Crystal, Case, Functional, Remark, Result
SiO2 on diamond(111), C atom (bonded to 4 C at 1.54 Å; 4.8 Å into the diamond from the interface) in a stack, PBEsol ΔSCF on HSE06 geometries, atoms' shifts narrowly missed their lab check; one small model of the interface, core-level C 1s binding-energy shift (relative to the mean line inside the diamond) 0.00 eV; initial-state part of the C 1s shift (relative to the mean line inside the diamond) 0.00 eV; final-state (screening) part of the C 1s shift (relative to the mean line inside the diamond) 0.00 eV
a-SiO2 (4.1 OH/nm²), "C atom (in a molecule with no bond to the surface; bonded to H, 2 C and Ru; C-C 1.43 to 1.52 Å, C-Ru 2.18 Å; one of 4 alike) of intact adsorbed (benzene)(1,3-cyclohexadiene)ruthenium, coverage 0.69 × 10¹⁴ cm⁻²", PBEsol ΔSCF on r²SCAN+rVV10 geometries, "not checked against measurements; one small patch, and a learned potential made the glass; the surface is metastable, as it has a lower form", "core-level C 1s binding-energy shift (relative to C bonded to H, 2 C and Ru in gaseous Ru(C6H6)(chd), 1.43, 1.52 and 2.16 Å from its heavy neighbours) 0.11 eV"
clean α-Al2O3(0001), "C atom (in C5HF6O2; bonded to H and 2 C) of reacted hexafluoroacetylacetone (enol) (split into C5HF6O2 (on Al) and H (on O)), coverage 0.73 × 10¹⁴ cm⁻²", HSE06 ΔSCF on r²SCAN+rVV10 geometries, "not checked against measurements; other products may be lower; less sure, as electrons probably drifted into a level that the hole pulls down", core-level C 1s binding-energy shift (relative to C bonded to H and 2 C in gaseous Hhfac) -0.91 eV
bare TiN(100), "C atom (bonded to 3 H and N; one of 4 alike) of intact adsorbed SiMe2(NMe2)2, coverage 0.86 per nm²", r²SCAN ΔSCF on r²SCAN+rVV10 geometries, not checked against measurements; the hole is probably overscreened in this small cell, "core-level C 1s binding-energy shift (relative to C bonded to 3 H and N in gaseous SiMe2(NMe2)2, after adding the adsorbate-free surface's work function) -1.20 eV; final-state (screening) part of the C 1s shift (relative to C bonded to 3 H and N in gaseous SiMe2(NMe2)2, after adding the adsorbate-free surface's work function) -2.21 eV"
clean Si(100)-p(2×2) surface with asymmetric dimers, "C atom (bonded to 3 H and N; C-N 1.48 Å; one of 5 alike) of intact adsorbed HfCp(NMe2)3, coverage 0.85 × 10¹⁴ cm⁻²", r²SCAN ΔSCF on r²SCAN+rVV10 geometries, "not checked against measurements; partly dissociated, with a bond stretched by over 18%", core-level C 1s binding-energy shift (relative to C bonded to 3 H and N in gaseous HfCp(NMe2)3) 0.40 eV; initial-state part of the C 1s shift (relative to C bonded to 3 H and N in gaseous HfCp(NMe2)3) 2.04 eV; final-state (screening) part of the C 1s shift (relative to C bonded to 3 H and N in gaseous HfCp(NMe2)3) -1.64 eV
"hydroxylated monoclinic ZrO2(-111), with 4.5 bridging OH per nm²", "C atom (in C2F3O2; bonded to 3 F and C) of the adsorbed product of the step OH* + CF3COOH → O2CCF3* + H2O, coverage 0.75 per nm²", PBEsol ΔSCF on r²SCAN+rVV10 geometries, not checked against measurements; the product may have lower forms, core-level C 1s binding-energy shift (relative to C bonded to 3 F and C in gaseous CF3COOH) -1.84 eV
"Ru(0001), with a quarter layer of O in hcp hollows (2×2)", "C atom (bonded to H, 2 C and Co; one of 9 alike) of intact adsorbed CoCp2, coverage 0.99 per nm²", r²SCAN ΔSCF on r²SCAN+rVV10 geometries, not checked against measurements; the hole is probably overscreened in this small cell, "core-level C 1s binding-energy shift (relative to C bonded to 4 H in gaseous CH4, after adding the adsorbate-free surface's work function) -0.24 eV; final-state (screening) part of the C 1s shift (relative to C bonded to 4 H in gaseous CH4, after adding the adsorbate-free surface's work function) -3.81 eV"
half-monolayer (2×1) phase of O in triply coordinated sites on Mo(110), "C atom (bonded to 3 H and N; one of 3 alike) of intact adsorbed NMe3, coverage 0.89 × 10¹⁴ cm⁻²", RPBE ΔSCF on r²SCAN+rVV10 geometries, not checked against measurements, "core-level C 1s binding-energy shift (relative to C bonded to 3 H and N in gaseous NMe3, after adding the adsorbate-free surface's work function) -0.80 eV"
"p(2×2)-O/Ir(111) (0.25 ML, fcc hollow)", "C atom (in C6H14NSi; bonded to 3 H and C; one of 4 alike) of reacted SiH3(NiPr2) (split into C6H14NSi (on Ir and O), 2 × H (on Ir) and OH (with O from the slab, with no bond to the surface)), coverage 0.98 × 10¹⁴ cm⁻²", PBEsol ΔSCF on r²SCAN+rVV10 geometries, not checked against measurements; other products may be lower, "core-level C 1s binding-energy shift (relative to C bonded to 3 H and C in gaseous SiH3(NiPr2), after adding the adsorbate-free surface's work function) -0.88 eV"
bare amorphous InGaZnO4, "C atom (bonded to 3 H and Si; one of 3 alike) of intact adsorbed SiMe3(NMe2), coverage 0.86 per nm²", HSE06 ΔSCF on r²SCAN+rVV10 geometries, "not checked against measurements; one small patch, and a learned potential made the glass", core-level C 1s binding-energy shift (relative to C bonded to 3 H and Si in gaseous SiMe3(NMe2)) 0.37 eV
diamond (C), "Si_{C}–V_{C} center, charge -2, atom: C with 3 C at 1.51 to 1.55 Å and 1 Si at 1.96 Å, 2.0 Å from the defect", PBEsol ΔSCF on r²SCAN geometries, such values missed their lab check, core-level C 1s binding-energy shift (relative to the perfect crystal) -3.38 eV
bare Rh(111), "C atom (bonded to 3 H and C; one of 2 alike) of intact adsorbed iPrOH, coverage 1.01 per nm²", PBEsol ΔSCF on r²SCAN+rVV10 geometries, not checked against measurements, "core-level C 1s binding-energy shift (relative to C bonded to 3 H and C in gaseous iPrOH, after adding the adsorbate-free surface's work function) -0.92 eV"
hydroxylated hexagonal La2O3(0001) with a surface OH concentration of 10.0 × 10¹⁴ cm⁻², "C atom (in C6H16HfN2; bonded to 3 H and C; one of 2 alike) of the adsorbed product of the step O-H* + O-Hf(NEtMe)3* → (O)2Hf(NEtMe)2* + HNEtMe (earlier: Hf(NEtMe)4 binds at O-H and loses NEtMe as HNEtMe), coverage 0.83 × 10¹⁴ cm⁻²", HSE06 ΔSCF on r²SCAN+rVV10 geometries, "not checked against measurements; one of several forms of this termination; the surface is metastable, as it has a lower form; the product may have lower forms; a little less sure, as it converged slowly", core-level C 1s binding-energy shift (relative to C bonded to 3 H and C in gaseous Hf(NEtMe)4) -1.49 eV
bare C54-TiSi2(001), "C atom (in C2H6In; bonded to 3 H and In) of reacted InMe3 (split into C2H6In (on Si and Ti) and CH3 (on Si)), coverage 0.64 per nm²", r²SCAN ΔSCF on r²SCAN+rVV10 geometries, "not checked against measurements; the thin slab distorts; the surface is metastable, as it has a lower form; other products may be lower", "core-level C 1s binding-energy shift (relative to C bonded to 3 H and In in gaseous InMe3, after adding the adsorbate-free surface's work function) -1.47 eV; initial-state part of the C 1s shift (relative to C bonded to 3 H and In in gaseous InMe3, after adding the adsorbate-free surface's work function) 0.53 eV; final-state (screening) part of the C 1s shift (relative to C bonded to 3 H and In in gaseous InMe3, after adding the adsorbate-free surface's work function) -2.00 eV"
hydroxylated monoclinic HfO2 (-111) facet with 2.3 terminal OH and 2.3 μ-OH groups per nm², "C atom (in C9H24HfN3O3; bonded to 3 H and N; one of 3 alike) of the adsorbed product of the step O-Hf(NEtMe)3* + O3 → O-Hf(NEtMe)2(NMeCHMe-OOOH)* (earlier: Hf(NEtMe)4 binds at O-H and loses NEtMe as HNEtMe), coverage 0.76 × 10¹⁴ cm⁻²", r²SCAN ΔSCF on r²SCAN+rVV10 geometries, not checked against measurements; the product may have lower forms, core-level C 1s binding-energy shift (relative to C bonded to 3 H and N in gaseous Hf(NEtMe)4) 0.06 eV; initial-state part of the C 1s shift (relative to C bonded to 3 H and N in gaseous Hf(NEtMe)4) 0.81 eV; final-state (screening) part of the C 1s shift (relative to C bonded to 3 H and N in gaseous Hf(NEtMe)4) -0.75 eV
"bare, unpassivated NiSi(010) (space group No. 62, Pnma setting, b shortest)", "C atom (bonded to H, 2 C and Mg; one of 5 alike) of intact adsorbed MgCp2, coverage 0.89 × 10¹⁴ cm⁻²", PBEsol ΔSCF on r²SCAN+rVV10 geometries, "not checked against measurements; the thin slab distorts; the surface is metastable, as it has a lower form; partly dissociated, with a bond stretched by over 18%; at best metastable, as a reacted form is lower; a charge-transfer final state, so the main line may lie higher", "core-level C 1s binding-energy shift (relative to C bonded to H, 2 C and Mg in gaseous MgCp2, after adding the adsorbate-free surface's work function) -0.93 eV"
4H-SiC, "S_{Si}, 4H polytype, charge -2, on the Si site with 4 C at 1.88 to 1.89 Å, atom: C with 3 Si at 1.78 Å, 2.7 Å from the defect", PBEsol ΔSCF on r²SCAN geometries, such values missed their lab check, core-level C 1s binding-energy shift (relative to the same site in the perfect crystal) -2.40 eV; core-level C 1s binding-energy shift (relative to the mean over C's sites in the perfect crystal) -2.42 eV
AlN, "C_{i}, charge +4, atom: C with 3 N at 1.38 Å and 3 Al at 2.20 Å, part of the defect", r²SCAN ΔSCF, "such values missed their lab check; less sure, as charge may have moved towards the hole", core-level C 1s binding-energy shift (relative to C on N's site at charge -1) 11.05 eV; final-state (screening) part of the C 1s shift (relative to C on N's site at charge -1) 0.18 eV
nitrided 4H-SiC/SiO2 stack with (0001) and (000-1) interfaces, C atom (bonded to 1 H at 1.09 Å and 3 Si at 2.00 to 2.02 Å; 3.0 Å from the defect's centre; 0.5 Å into the amorphous SiO2 from the interface at the Si face (0001) of 4H-SiC) at an O vacancy (charge 0; 2.0 Å into the amorphous SiO2 from the interface at the Si face (0001) of 4H-SiC) in a stack, PBEsol ΔSCF on HSE06 geometries, atoms' shifts narrowly missed their lab check; one small model of the interface, core-level C 1s binding-energy shift (relative to the same atom without the defect) 0.12 eV; initial-state part of the C 1s shift (relative to the same atom without the defect) 0.16 eV; final-state (screening) part of the C 1s shift (relative to the same atom without the defect) -0.04 eV
"bare, distorted (100) surface of cubic TaN", "C atom (bonded to N and 2 C) of intact adsorbed aniline, coverage 0.65 × 10¹⁴ cm⁻²", RPBE ΔSCF on r²SCAN+rVV10 geometries, "not checked against measurements; the thin slab distorts; the surface is metastable, as it has a lower form; the slab is probably too thin, so it may be 0.4 eV off", "core-level C 1s binding-energy shift (relative to C bonded to N and 2 C in gaseous aniline, after adding the adsorbate-free surface's work function) -2.45 eV"
GaAs(110) with 1 ML of OH on Ga and 1 ML of H on As (1 ML = one per top-layer atom of that element), "C atom (in C3H9Si; bonded to 3 H and Si; one of 3 alike) of the adsorbed product of the step O-H* + SiMe3(NMe2) → O-SiMe3* + HNMe2, coverage 0.74 × 10¹⁴ cm⁻²", PBEsol ΔSCF on r²SCAN+rVV10 geometries, "not checked against measurements; the surface is metastable, as it has a lower form; the product may have lower forms", core-level C 1s binding-energy shift (relative to C bonded to 3 H and Si in gaseous SiMe3(NMe2)) -1.15 eV